{"compound": "monoclinic Tl3DyTm2Se6", "space_group": "C2/m", "method": "r2SCAN+rVV10", "n-type DOS effective mass [mₑ]": 2.5, "effective density of states at the conduction band edge at 300 K [per cm³]": 9.6e+19, "energy separation to the next conduction band [eV]": 0.06, "effective mass of holes [mₑ]": 0.28, "hole DOS mass mdh [mₑ]": 0.31, "effective density of states for holes at T = 300 K [per cm³]": 4.4e+18}
{"compound": "CsRb2Ag2Cl7", "space_group": "I4/mmm", "method": "r2SCAN+rVV10", "Im ε_inter at ħω = 3 eV": 0.09, "Im ε_inter at ħω = 5 eV": 0.04}
{"compound": "monoclinic TlSr2MnCl8", "space_group": "P2/m", "method": "r2SCAN+U+rVV10 shifted to the HSE06 gap", "static refractive index n(0)": 1.84, "high-frequency dielectric constant": 3.37, "589 nm refractive index": 1.93, "long-wavelength birefringence": 0.108, "birefringence Δn at 589 nm": 0.312, "direct optical absorption onset E_onset at 1 μm⁻¹ [eV]": 1.07}
{"compound": "monoclinic Ba3ZnIrO6", "space_group": "C2/c", "method": "DFT-r2SCAN", "C11 [GPa]": 161, "C12 [GPa]": 75.3, "C13 [GPa]": 78.7, "C22 [GPa]": 177, "C23 [GPa]": 68.1, "C33 [GPa]": 116}
{"compound": "Os2Si3", "space_group": "Pbcn", "method": "r2SCAN shifted to the HSE06 gap", "refractive index na at 589 nm": 4.90, "refractive index along the b axis at 589 nm": 4.82, "real part of the refractive index for E ∥ c at 589 nm": 4.50}
{"compound": "orthorhombic TaFeSi", "space_group": "Cmcm", "method": "DFT-r2SCAN", "D(EF) [per eV per atom]": 0.46}
{"compound": "MgPd2Sb", "space_group": "P63/mmc", "method": "DFT-r2SCAN", "occupation n_4d per Pd atom": 9.5, "occupied Pd 4d band center relative to the Fermi level [eV]": -3.24, "occupation n_5s per Sb atom": 1.7, "occupied Sb 5s band center relative to the Fermi level [eV]": -9.90, "occupation n_5p per Sb atom": 3.7, "occupied Sb 5p band center relative to the Fermi level [eV]": -3.83}
{"compound": "Hf3Ag4", "space_group": "I4/mmm", "method": "DFT-r2SCAN", "G-modulus [GPa]": 54.7, "E [GPa]": 144, "Poisson's coefficient ν": 0.32, "D_calc [g/cm^3]": 12.1, "bulk modulus [GPa]": 130, "universal elastic anisotropy (AU)": 1.6}
{"compound": "rhombohedral RhPt3Al4", "space_group": "R3", "method": "DFT-r2SCAN", "computed band gap with SOC [eV]": 0.00}
{"compound": "La5Rh4", "space_group": "Pnma", "method": "DFT-r2SCAN", "mean atoms-in-molecules (AIM) charge on La [e]": 1.23, "mean atoms-in-molecules (AIM) charge on Rh [e]": -1.54}
{"compound": "orthorhombic Y11Ni4In9", "space_group": "Cmmm", "method": "DFT-r2SCAN", "occupation n_4d per Y atom": 2.1, "occupied Y 4d band center relative to the Fermi level [eV]": -2.02, "occupation n_3d per Ni atom": 8.9, "occupied Ni 3d band center relative to the Fermi level [eV]": -1.91, "occupation n_5s per In atom": 1.1, "occupied In 5s band center relative to the Fermi level [eV]": -5.92}
{"compound": "tetragonal LiMnVF6", "space_group": "P42nm", "method": "r2SCAN+U", "Néel temperature [K]": 11, "mean-field estimate of the ordering temperature [K]": 17, "Weiss constant θ [K]": -9.4, "energy span of the magnon dispersion [meV]": 4.6, "spin-wave velocity along the fastest direction [km/s]": 0.50, "smallest spin wave velocity [km/s]": 0.41}